Calculated properties

* monoclinic Cd2Cu2Cs2Se3S (Cm, #8), +0.75% [100] uniaxial strain: HSE06 theoretical minimum vertical band gap 3.176 eV, harmonic mean of the directional hole effective masses 1.050 mₑ, ΔE vs. the undeformed cell 0.117 meV atom⁻¹, uniaxial tensile stress (negative in compression) 0.160 GPa
* cubic Bi2Ru (Fm-3m, #225): r2SCAN E_form 0.2 eV/atom
* rhombohedral SnZrNi2O6 (R3, #146), magnetic moments reversed on every other (0001) plane: sX-LDA theoretical Eg 5.1 eV
* cubic VKCl6 (F-43m, #216), -2% [111] uniaxial strain: r2SCAN ΔE vs. the undeformed cell 0.721 meV atom⁻¹, uniaxial tensile stress (negative in compression) -0.340 GPa